| Crystal | Space group | Functional | Remark | Energy of mixing from PtSi and PtGe in the Pnma structure [meV/atom] |
|---|---|---|---|---|
| Pt2SiGe | Pmc21 | r2SCAN | doubtful: it includes the strain energy of another functional's geometry | 14.53 |